compound, system, theory, remark, result
hydroxylated monoclinic HfO2 (-111) facet with 2.3 terminal OH and 2.3 μ-OH groups per nm², "surface O atom (bonded to Hf, and to Zr of the adsorbate; accepting an H bond from N, accepting an H bond from O; level with the adsorbate-free surface's top heavy atom) beside reacted Zr(NMe2)4 (split into C6H18N3Zr (on Hf and O) and C2H7N (with H from the slab, with no bond to the surface)), surface concentration Γ = 0.76 nm⁻²", r2SCAN+rVV10, other products may be lower, d_O-Hf 2.07 Å; d(O–Zr_ads) 1.94 Å; acceptor···H separation in the H bond accepted from O–H 1.86 Å; acceptor···H separation in the H bond accepted from N–H 2.02 Å
gaseous Fe(vtms)(CO)4, vtms: vinyltrimethylsilane, PBE0-D3(BJ), -, "total dipole moment 1.68 D; E_HOMO -6.78 eV; calculated HOMO-LUMO separation 5.67 eV; ZPE 501.6 kJ mol⁻¹; standard absolute molar entropy, 298 K 590 J/(mol K); harmonic wavenumber of the most intense infrared absorption 2115 cm^-1"